We ran MACE-MPA-0 (machine-learned potential) on Ag<sub>2</sub>HgGeS<sub>4</sub> in No. 82 and found that its formation energy is -0.22 eV per atom.

When RbKO2 in C2/c is calculated with SCAN+rVV10, the formation energy is -1.25 eV per atom.

We ran DD-RSH-CAM on Li<sub>3</sub>InAg<sub>2</sub>At<sub>6</sub> in No. 157 and found that its calculated smallest direct gap is 3.786 eV.

We ran PBEsol on Pb<sub>2</sub>CGe in No. 42 (remark: without LO-TO splitting) and found that its highest zone-center phonon frequency is 690 cm⁻¹.

When KIrS<sub>2</sub> in No. 166 is calculated with WC, the hole mass (harmonic mean over directions) is 0.865 m_e.

When Ga<sub>2</sub>S<sub>5</sub> in No. 87 is calculated with PET-MAD-S 1.6+D3(BJ) (machine-learned potential), the formation energy is -0.53 eV per atom.

We ran LC-ωPBE on Li2CaI4 in C2/m and found that its bulk modulus is 13 GPa.

When Sr<sub>2</sub>AgIn<sub>3</sub> in No. 8 is calculated with r2SCAN, the volume is 28.7 Å³ per atom.

When In<sub>3</sub>GaAl<sub>2</sub>N<sub>6</sub> in No. 156 (+1.2% (0001) biaxial strain) is calculated with HSE06, the lattice constant a is 3.365 Å, the lattice constant c is 16.22 Å, the density is 5.765 g/cm³, the mean distance to the nearest neighbour is 1.982 Å, the shortest distance from In to its first shell of neighbours is 2.097 Å and the longest distance from In to its first shell of neighbours is 2.183 Å.

When CaZn<sub>2</sub>P in No. 8 is calculated with PBEsol, the calculated band gap is 0.00 eV.

When Ga<sub>3</sub>Al<sub>2</sub>P<sub>3</sub>As<sub>2</sub> in No. 160 is calculated with HSE06, the calculated smallest direct gap is 2.118 eV and the hole mass (harmonic mean over directions) is 0.249 m_e.

We ran revTPSS on InAlPSb in No. 8 (remark: doubtful: it includes the strain energy of another functional's geometry) and found that its formation energy is -0.16 eV per atom.